Computed values

ScCuSi (P63/mmc) was studied in rMS-RPBEl (remark: doubtful: it includes the strain energy of another functional's geometry), where its energy of formation equals -0.60 eV/atom.